Sn4SeTe3 (P4/mmm) by PET-OMat-S (machine-learned potential) → elastic constant C44 9.85 GPa, Poisson's ratio (Hill average) 0.278, longitudinal speed of sound in a polycrystal 3.269 km/s, transverse speed of sound in a polycrystal 1.812 km/s, elastic Debye temperature 189.9 K